Computed values

With optB88-vdW, we obtain for a (110)-oriented surface of Z phase (CrNNb) (4.2 Å thick film) a work function φ of 3.69 eV.
With LDA, we obtain for a 2D form of BiSb3SeTe5 (space group No. 8) (2L) (remark: doubtful) an electron affinity (EA) of 4.36 eV.
With r2SCAN, we obtain for a (11-20)-oriented surface of GaSc3Zn2 (space group No. 164) (9.3 Å thick film) a work function φ of 3.94 eV.
With LDA, we obtain for AsS2SeTl3 (space group No. 8) (remark: doubtful: it includes the strain energy of another functional's geometry) a formation energy of -0.26 eV/atom.
With MS0, we obtain for NiPt6W (space group No. 123) a density of electronic states g(E) within roughly 0.4 eV on either side of the Fermi level of 0.716 states/eV per atom.
With r2SCAN, we obtain for a (110)-oriented surface of AgNi2Si (space group No. 123) (9.7 Å thick film) a density of electronic states g(E) within roughly 0.2 eV on either side of the Fermi level of 0.377 states/eV per atom.
With r2SCAN+D3(BJ)-ATM, we obtain for Au2Ba6PPt (space group No. 146) a density of electronic states g(E) within roughly 0.4 eV on either side of the Fermi level of 0.733 states/eV per atom.
Calculations on a (110) slab of Mo4Nb4W3 (approximately 9 Å thick, indexed in the unit cell of the ordered structure) with r2SCAN yield a work function φ of 4.24 eV.